HfNbTi3C5 in R3m, Ta substituting for Ti (site 3 of 3), 1 in 12 | PBEsol | energy of substitution: 0.20 eV
SiN2 in Pa-3, Pt-on-Si substitution, 1 out of 8 | HSE06 | energy of substitution: 4.36 eV
pyrite PtN2, Y-on-Pt substitution, 1 out of 8 | PBEsol | energy of substitution: -1.26 eV
VSe in Cmcm, Mg-on-vanadium substitution, 1 out of 16 | r²SCAN | energy of substitution: -0.62 eV